DFT results

- orthorhombic Sc2Pt3Si5 (101) surface in Ibam, orthorhombic: PET-MAD, on structures that it relaxed and DFT didn't (remark: on (101), S next to Sc and Si, H to Pt and Sc) E_ads(dissociated H2S, adjacent fragments, MLIP//MLIP) -1.48 eV